We ran PBEsol+DMFT on TiIrSi in Pnma, orthorhombic (under 10 GPa pressure) and found that its largest lasting moment of a d shell in the paramagnet is 0.170 μB, its largest instantaneous moment of a d shell is 1.604 μB and its mass enhancement of the quasiparticles is 1.130.
When HgIn$_{4}$P$_{4}$Te in R3m, rhombohedral is calculated with MS0, the theoretical band gap is 0.00 eV.
We ran LDA on LiH$_{3}$O$_{2}$ in C2/m, monoclinic (biaxially strained by +1.5% in the (001) plane) and found that its energy relative to the unstrained cell is 0.614 meV/atom and its mean in-plane stress, positive in tension is 0.972 GPa.
We ran PET-OMAD-S (machine-learned potential) on SnPTe$_{3}$ in Pm, monoclinic (Pm ordered phase, 50% dissimilar pairs) and found that its volume is 28.5 Å³ per atom.
We ran r²SCAN on BaAl$_{2}$Ti$_{2}$O$_{8}$ in P$\bar{3}$, trigonal and found that its elastic Debye temperature is 394.0 K.
We ran PET-OMat-S (machine-learned potential) on MnFe$_{3}$Co$_{2}$Pt$_{4}$ in Pmm2, orthorhombic and found that its shear modulus (Hill average) is 122.9 GPa, its Young's modulus (Hill average) is 314.5 GPa, its Poisson's ratio (Hill average) is 0.279, its longitudinal speed of sound in a polycrystal is 5.248 km/s, its transverse speed of sound in a polycrystal is 2.904 km/s and its elastic Debye temperature is 412.1 K.
When Cs2RbNbOF5 in I4mm is calculated with r²SCAN, the lattice constant a is 6.671 Å, the lattice constant c is 9.351 Å, the density is 4.430 g/cm³, the mean distance to the nearest neighbour is 2.310 Å, the shortest distance from O to its first shell of neighbours is 1.781 Å and the longest distance from O to its first shell of neighbours is 1.781 Å.
When AsTe2 in C2/m is calculated with TASK, the theoretical band gap is 0.00 eV.
We ran r²SCAN on W$_{5}$Mn$_{3}$ in I4/mmm, tetragonal (remark: doubtful) and found that its volume is 14.5 Å³ per atom.
When RuGa2 in Fddd (+1% biaxial strain in the (001) plane) is calculated with r²SCAN, the volume is 14.2 Å³ per atom.
When AgLaPt2Al2 in P-3m1 is calculated with HSE06, the bulk modulus is 111 GPa.
When Mg$_{2}$CrTaN$_{4}$ in P2/m, monoclinic (uniaxial strain ∥ [100]: +0.75%) is calculated with HSE06, the lattice constant a is 5.237 Å, the lattice constant b is 3.043 Å, the lattice constant c is 5.307 Å, the density is 7.008 g/cm³, the mean distance to the nearest neighbour is 2.118 Å and the shortest distance from Mg to its first shell of neighbours is 2.187 Å.
We ran SevenNet-0 (machine-learned potential) on Ag4Cu3Al in I4/mmm (+2.4% uniaxial strain along [001]) and found that its volume is 15.4 Å³ per atom.
When Fe6AlSnC2 in Fm-3m is calculated with optB86b-vdW+SOC, the net magnetic moment is 0.53 μB per atom.
We ran PET-MAD-S 1.6 (machine-learned potential) on V$_{7}$AlN$_{2}$ in Fm$\bar{3}$m, cubic and found that its shear modulus (Hill average) is 40.63 GPa, its Young's modulus (Hill average) is 114.5 GPa, its elastic constant C11 is 266.7 GPa, its elastic constant C12 is 179.0 GPa, its elastic constant C44 is 38.63 GPa and its Poisson's ratio (Hill average) is 0.408.
We ran mBEEF on Sr3MoO6 in C2/m (-2.25% uniaxial strain along [010], other dimensions held) and found that its theoretical smallest direct gap is 2.977 eV.
We ran PBEsol on HfPd$_{6}$Al in Amm2, orthorhombic and found that its density of states within about 0.4 eV of the Fermi level is 0.506 states/eV per atom.
We ran PBEsol on Al$_{2}$PbZrO$_{6}$ in R3, rhombohedral (R3 ordered phase, 50% dissimilar pairs) and found that its volume is 11.3 Å³ per atom.
When Li$_{2}$CdSiS$_{2}$Se$_{2}$ in Cc, monoclinic (biaxially strained by +0.75% in the (001) plane) is calculated with HSE12, the theoretical smallest direct gap is 3.325 eV.
We ran HSE06 on CsKMoBr6 in F-43m (remark: doubtful: it includes the strain energy of another functional's geometry) and found that its formation energy is -1.28 eV per atom.
When TaMn2S6 in C2/m (spins alternating (010) planes) is calculated with vdW-DF-cx, the largest spin moment on one atom is 2.760 μB.
We ran PET-OMat-S (machine-learned potential) on IrAl8 in I4/mmm (at 10 GPa) and found that its volume is 14.4 Å³ per atom.
We ran SevenNet-l3i5 (machine-learned potential) on TlSr$_{2}$BiO$_{5}$ in Immm, orthorhombic (remark: without LO-TO splitting) and found that its highest zone-center phonon frequency is 570 cm⁻¹.
When CrRuFeGa in F-43m is calculated with PBEsol, the density of states within about 0.2 eV of the Fermi level is 0.898 states/eV per atom, the mean Fermi velocity is 1.486 10⁵ m/s, the spin polarisation near the Fermi level is 90.79 % and the largest spin moment on one atom is 1.241 μB.